Within HSE06, a silicon substitutional on phosphorus (next to 3 Al and 1 Ga) in ordered In0.25Ga0.25Al0.5P [R3m] (1 in 16) is found to have a calculated widest gap near the Fermi level of 1.741 eV and a calculated gap between filled and empty levels of 0.000 eV. A (010) slab of MnFe3Co [Cm] (7.9 Å film) was studied in r2SCAN (remark: doubtful), where its surface energy equals 2.35 J/m². Within HSE06, ZrNi2Si3 [C2/m] is found to have a density of states within about 0.4 eV of the Fermi level of 0.278 states/eV per atom. The (110) surface of CaNbRh2 [P4/mmm] (11.1 Å film) was studied in r2SCAN, where its density of states within about 0.2 eV of the Fermi level equals 0.699 states/eV per atom. Hf substituting for Pu (6-fold site) in Pu5Os3 [C2/c] (1 in 20) was studied in optPBE-vdW, where its density of states within about 0.4 eV of the Fermi level equals 2.699 states/eV per atom, its spin polarisation near the Fermi level equals 74.26 %, its net spin moment of the cell equals 90.9 μB and its largest spin moment on one atom equals 4.931 μB. Within r2SCAN, a neutral lanthanum vacancy (next to 6 La and 8 Mg) in Mg4La3Sc [P4/mmm] (32-atom cell) is found to have a mean outward shift of the defect site's first shell of neighbours of -0.148 Å and a largest shift of a host atom of 0.299 Å. A (0001) film of Ti6Bi2N (about 14 Å thick (on the ordered crystal's own axes)) was studied in BEEF-vdW, where its work function equals 4.09 eV. Co2PdNi5 [R3m] was studied in PET-OMat-S (machine-learned potential), where its volume equals 11.5 Å³ per atom. A neutral In-on-Te antisite in Y10In3Te3 [P-62m] (32-atom cell) was studied in PBEsol, where its density of states within about 0.4 eV of the Fermi level equals 0.874 states/eV per atom. A chlorine substitutional on selenium in AgZn2GaSe4 [I-42m] (1 in 16) was studied in PBEsol, where its calculated widest gap near the Fermi level equals 0.553 eV and its calculated gap between filled and empty levels equals 0.000 eV. Within r2SCAN, Fe2Pt2Ni3 [I4/mmm] (remark: doubtful: it includes the strain energy of another functional's geometry) is found to have a formation energy of -0.09 eV per atom. Within PET-MAD-S 1.6 (machine-learned potential), an indium substitutional on niobium in beta-niobium subcarbide (1 in 18) is found to have a substitution energy of 2.68 eV. A neutral Fe vacancy in Ba3Fe3Si2TaO14 [P321] (46-atom cell) was studied in AM05 (remark: not the ground state; doubtful), where its calculated widest gap near the Fermi level equals 0.489 eV. Within HISS, a (110) slab of Sc2ZnGa [Fm-3m] (11.7 Å film) (remark: doubtful: it includes the strain energy of another functional's geometry) is found to have a surface energy of 1.44 J/m². Cd3HgZn2Te6 [P1] was studied in HSE06, where its calculated widest gap near the Fermi level equals 1.285 eV and its calculated gap between filled and empty levels equals 1.285 eV. A (110) slab of Rb2KRhF6 [Fm-3m] (12.6 Å film) was studied in PBEsol, where its electron affinity equals 2.51 eV. Within HISS, Rb3As2 [C2/c] is found to have a density of states within about 0.2 eV of the Fermi level of 0.973 states/eV per atom. A cobalt substitutional on iron in TiFeO4 [I-4m2] (1 in 5) was studied in r2SCAN, where its density of states within about 0.4 eV of the Fermi level equals 0.150 states/eV per atom, its spin polarisation near the Fermi level equals 66.23 %, its net spin moment of the cell equals 15 μB and its largest spin moment on one atom equals 3.211 μB. Au substituting for Pt in YPtCuGa2 [P4/nmm] (1 in 6) was studied in HSE06 (remark: doubtful: it includes the strain energy of another functional's geometry), where its substitution energy equals 0.99 eV. Within HSE03, a (110) slab of TiCu2Ga [Fm-3m] (8.4 Å film) is found to have a work function of 4.67 eV. Within MACE-MPA-0 (machine-learned potential), neutral interstitial lithium in La2GeS5 [Pbam] (32-atom cell, from the pure elements) is found to have a formation energy of -1.96 eV. A (10-10) slab of AuBi2Sb [R-3m] (5.0 Å film) was studied in PBEsol, where its work function equals 3.79 eV. Within PBEsol+DMFT, Mn2Fe4Ni [R-3m] is found to have a largest lasting moment of a d shell in the paramagnet of 0.683 μB, a largest instantaneous moment of a d shell of 2.171 μB and a mass enhancement of the quasiparticles of 1.825. BaPbFeNbO6 [F-43m] was studied in MGGAC, where its magnetic moment equals 0.50 μB per atom. Within r2SCAN, BeCdSn2As4 [I-4] is found to have a volume of 25.1 Å³ per atom. A (11-20) slab of Ta3TiC4 [R-3m] (7.8 Å film) was studied in r2SCAN+SOC (remark: doubtful: it includes the strain energy of another functional's geometry), where its surface energy equals 3.57 J/m². Within r2SCAN+rVV10, a (110) slab of Hf2TiNi [P4/mmm] (6.6 Å film) is found to have a work function of 4.02 eV. The (110) surface of Sc4CoNi3 [P4/mmm] (6.6 Å film) was studied in HSE06, where its magnetic moment equals 0.07 μB per atom. Within AM05, a neutral zinc vacancy in ordered Cd0.5Zn0.5S0.75Se0.25 [Amm2] (32-atom cell, from the pure elements) (remark: doubtful: it includes the strain energy of another functional's geometry) is found to have a formation energy of 3.72 eV. Within HSE06, a (001) slab of HfTiN [C2/m] (4.8 Å film) is found to have a calculated band gap of 0.00 eV. Neutral interstitial carbon in Ba2MgPd4Sb3 [P-4m2] (30-atom cell, from the pure elements) was studied in MACE-MPA-0 (machine-learned potential), where its formation energy equals 2.83 eV. Within PET-OMat-S (machine-learned potential), a neutral Sb vacancy (site 1 of 2) in GaAlSb2 [C222] (24-atom cell, from the pure elements) is found to have a formation energy of 2.78 eV.